Within r2SCAN meta-GGA, USr$_{2}$Li$_{3}$S$_{6}$ (C2/m, #12) is found to have a distance to the convex hull of 16 meV per atom, an E$_{coh}$ per atom of 4.50 eV/atom, a mass per unit volume of 3.78 g/cm^3 and a heat of formation with spin-orbit effects included of -1.878 eV/atom.
FeLa$_{3}$SiS$_{7}$ (P6$_{3}$, #173) was studied in r2SCAN meta-GGA, where its conduction-band density-of-states effective mass equals 1.4 m_e, its N$_{C}$ (300 K) equals 4.2e+19 per cm³, its energy separation to the next conduction band of the same spin equals 0.48 eV, its m$_{h}$* equals 6.8 m_e, its hole density-of-states effective mass equals 10 m_e and its N$_{v}$ at 300 K equals 8.4e+20 per cm³.
Mg2RhAu (P4/mmm) was studied in r2SCAN meta-GGA, where its position of the reflectivity dip equals 450 nm and its reflectivity at the dip equals 50 %.
Within r²SCAN+U, K2PuBr4Cl2 (C2/m) is found to have a d$_{NN}$(Pu–Cl) of 2.59 Å, a d$_{NN}$(Pu–Br) of 2.76 Å and a d$_{NN}$(K–Cl) of 3.14 Å.
ReTm$_{6}$O$_{12}$ (R$\bar{3}$, #148) was studied in r2SCAN meta-GGA, where its electron effective mass equals 4.30 m_e.
Within r²SCAN+rVV10, CaSb$_{2}$F$_{8}$ (C2/m, #12) is found to have a number of electrons in occupied 5s states per Sb atom of 1.7, a band center ε_5s − E$_{VBM}$ of occupied Sb states of -4.93 eV, a number of electrons in occupied 5p states per Sb atom of 1.1, a band center ε_5p − E$_{VBM}$ of occupied Sb states of -3.88 eV, a number of electrons in occupied 2p states per F atom of 5.7 and a band center ε_2p − E$_{VBM}$ of occupied F states of -3.37 eV.
Within r2SCAN meta-GGA, CoPmLi$_{2}$H$_{8}$ (P$\bar{3}$m1, #164) (remark: 4f levels left out) is found to have a computed minimum direct band gap of 2.33 eV.
Within r2SCAN meta-GGA, ordered Ba$_{0.5}$Sr$_{0.5}$Sn$_{2}$ (F$\bar{4}$3m, #216) is found to have a D(E$_{F}$) of 0.084 per eV per atom.
Within r2SCAN meta-GGA, Na2ScNpS4 (P2/m) is found to have a valence band edge splitting ΔE$_{v}$ between spin channels of 2.16 eV and an energy separation between the spin-up and spin-down conduction band minima of 0.22 eV.
AgMgLa (P$\bar{6}$m2, #187) was studied in r2SCAN meta-GGA, where its ħω_p equals 3.31 eV, its √⟨v_F²⟩ equals 4.35 ×10⁵ m/s, its electrical resistivity times electron MFP equals 20.8 ×10⁻¹⁶ Ω m², its smallest principal plasma frequency equals 3.25 eV, its largest intraband plasma frequency equals 3.34 eV and its ρ × λ (best axis) equals 20.1 ×10⁻¹⁶ Ω m².
Within r²SCAN+rVV10, C$_{8}$H$_{6}$ClN$_{2}$S$_{2}$ (P2$_{1}$, #4) is found to have a number of electrons in occupied 2p states per C atom of 2.7, a band center ε_2p − E$_{VBM}$ of occupied C states of -5.68 eV, a number of electrons in occupied 1s states per H atom of 0.7, a band center ε_1s − E$_{VBM}$ of occupied H states of -6.15 eV, a number of electrons in occupied 2p states per N atom of 3.4 and a band center ε_2p − E$_{VBM}$ of occupied N states of -4.39 eV.
Within r2SCAN meta-GGA, ScBa$_{2}$O$_{3}$Br (P4/nmm, #129) is found to have a d$_{NN}$(Sc–O) of 1.96 Å, a d$_{NN}$(Ba–O) of 2.63 Å and a d$_{NN}$(Ba–Br) of 3.27 Å.